DFT results

When an interstitial hydrogen atom paired with a lanthanum-for-hafnium substitution (H_i–La_Hf) in HfO2 (space group Pca2_1) (charge +1, spin 1/2, about C1 symmetry, nucleus: Hf with 7 O at 2.02 to 2.24 Å, 2.11 Å from the atom with the most spin) is calculated with DD-PBE0 on HSE06 geometries (remark: a lower, rearranged state exists; the electron may be partly the host's own; the isotropic part lacks core polarization), the ¹⁷⁷Hf Fermi contact hyperfine interaction is -24.1 MHz and the ¹⁷⁷Hf dipolar HFC A_dip (A∥ = A_iso + 2A_dip) is -0.91 MHz.